WGeSi (I4mm); PET-OMAD-S (machine-learned potential); Voigt–Reuss–Hill shear modulus: 152.8 GPa; VRH-averaged elastic modulus E: 365.1 GPa; elastic modulus C<sub>11</sub>: 362.7 GPa; elastic modulus C<sub>12</sub>: 119.4 GPa; elastic modulus C<sub>13</sub>: 96.08 GPa; elastic modulus C<sub>33</sub>: 451.8 GPa
Al<sub>4</sub>Li<sub>9</sub>(1 1 0) slab (P-1), film thickness 8.7 Å; DFT (PBE); work function Φ: 3.53 eV
ZnHgMgS<sub>3</sub>(11-20) slab (P3m1), film thickness 4.0 Å; DFT (PBEsol); mean distance to the closest neighbouring atom: 2.286 Å; film thickness measured between the outermost atomic centers: 2.484 Å; minimum nearest-neighbour distance: 2.179 Å
CoFe<sub>7</sub> (Im-3m), Ni-on-Co substitution, 1/4 substitution; DFT (LDA); length of lattice vector a: 5.512 Å; average distance from the impurity site to the 8 nearest atoms: 2.404 Å; ΔV<sub>atom</sub>/V<sub>atom</sub>: -0.032 %
Al<sub>2</sub>Ti(0 0 1) slab (I4<sub>1</sub>/amd), film thickness 12.1 Å; EAM (force field); surface energy per unit area: 1.09 J m⁻²
TiCl<sub>4</sub> (P2/c); PBE+D3(BJ); length of lattice vector a: 6.108 Å; b-axis length: 7.216 Å; c: 5.912 Å; ρ: 2.540 g/cm^3; mean distance to the closest neighbouring atom: 2.256 Å; angle β between the conventional lattice vectors a and c: 107.9 °; vs measured: TiCl4 (phase not stated): density 2.06 g/cm³ (194 K, solid)
Si<sub>2</sub>GeO<sub>6</sub> (C2); DFT (r2SCAN); calculated largest energy gap near the Fermi level: 5.234 eV; calculated energy of the lowest unoccupied state relative to the highest occupied state: 5.234 eV
Al<sub>4</sub>P<sub>3</sub>As (R3m), neutral P vacancy (site 1 of 3), supercell of 32 atoms; DFT (PBE); average outward displacement of the defect's nearest neighbors: -0.146 Å; maximum host-atom displacement: 0.473 Å
Al<sub>2</sub>GeSiO<sub>7</sub>(0 1 0) slab (Cm), film thickness 7.8 Å; DFT (LDA); electron affinity: 4.79 eV
milotaite (PdSbSe), Br-on-Se substitution, 1/8 substitution; PW91; electronic density of states near the Fermi level (within about 0.4 eV): 0.361 states/eV per atom
Zn<sub>2</sub>SeTe(11-20) slab (P3m1), film thickness 6.2 Å; DFT (PBEsol); ionization potential: 5.64 eV
WNbC<sub>2</sub> (P-6m2); DFT (r2SCAN); length of lattice vector a: 3.117 Å; c: 10.47 Å